crystal	symmetry	system	method	remark	result
CrIr2Rh	Ama2	(010) surface, 9.3 Å film	GGA-PBEsol	-	average DOS within approximately ±0.2 eV of the Fermi level 1.175 states/eV per atom; degree of spin polarisation around EF 34.04 %; highest spin moment of any atom 1.155 μB
La-Ir-Sn compound LaIrSn3	I4mm, no. 107	-	r2SCAN+SOC	-	average DOS within approximately ±0.2 eV of the Fermi level 0.304 states/eV per atom
Mg-Y-Pd compound MgYPd	-	(001)-oriented slab, roughly 13 angstroms thick, using the ordered phase's crystallographic axes, outermost yttrium atoms replaced by lutetium	r²SCAN	-	average DOS within approximately ±0.2 eV of the Fermi level 0.662 states/eV per atom
Y-Pt-In compound YPt2In	-	(010)-oriented slab, roughly 9 angstroms thick, using the ordered phase's crystallographic axes, outermost indium atoms replaced by gallium	HISS	-	average DOS within approximately ±0.2 eV of the Fermi level 0.352 states/eV per atom
HfTaSi	I4/mmm	(001) surface, 7.2 Å film	GGA-PBEsol	-	average DOS within approximately ±0.2 eV of the Fermi level 0.592 states/eV per atom
Ta4C2N	R-3m, no. 166	-	DFT-LDA	-	average DOS within approximately ±0.2 eV of the Fermi level 0.302 states/eV per atom
La2AsSe(110) surface	P4/mmm, no. 123	d_slab = 15.2 Å	HSE	doubtful	average DOS within approximately ±0.2 eV of the Fermi level 0.346 states/eV per atom
Sr-Mg-Ag compound SrMgAg5	I-4m2, no. 119	(100) facet, d_slab = 3.6 Å	GGA-PBEsol	-	average DOS within approximately ±0.2 eV of the Fermi level 0.381 states/eV per atom
yttrium platinum zinc silicide (Y3PtZn3Si2)	P-62m, no. 189	(10-10) facet, d_slab = 17.6 Å	r²SCAN	-	average DOS within approximately ±0.2 eV of the Fermi level 0.380 states/eV per atom
Ba-Ca-Au compound Ba2CaAu	R3m, no. 160	(11-20) facet, d_slab = 6.7 Å	HISS	-	average DOS within approximately ±0.2 eV of the Fermi level 1.047 states/eV per atom
MoSi3C4(010) surface	Cm, no. 8	d_slab = 6.1 Å	r²SCAN	-	average DOS within approximately ±0.2 eV of the Fermi level 0.303 states/eV per atom
Sc-Zr compound Sc3Zr	P-6m2, no. 187	-	DFT-LDA	-	average DOS within approximately ±0.2 eV of the Fermi level 1.926 states/eV per atom; mean magnitude of the group velocity on the Fermi surface 1.982 10⁵ m/s
indium mercury telluride (In4HgTe3)	P2/c, no. 13	(010) facet, d_slab = 8.7 Å	r²SCAN	-	average DOS within approximately ±0.2 eV of the Fermi level 0.333 states/eV per atom
Ta-Mo compound Ta3Mo	P21/m, no. 11	(010) facet, d_slab = 6.9 Å	BEEF-vdW	-	average DOS within approximately ±0.2 eV of the Fermi level 1.043 states/eV per atom
AlB2-type ZrB2(10-11) surface	-	d_slab = 6.5 Å	r2SCAN+SOC	-	average DOS within approximately ±0.2 eV of the Fermi level 0.300 states/eV per atom
L12 MnNi3(311) surface	Pm-3m, no. 221	d_slab = 4.2 Å	GGA-PBEsol	-	average DOS within approximately ±0.2 eV of the Fermi level 1.246 states/eV per atom; degree of spin polarisation around EF -30.67 %; highest spin moment of any atom 3.666 μB